Task: estimate the r²SCAN, with independent particles result for cubic Ti$_{3}$GaN (No. 221).
Answer: film's extinction coefficient k at 365 nm 2.82 and film's refractive index n at 365 nm 2.10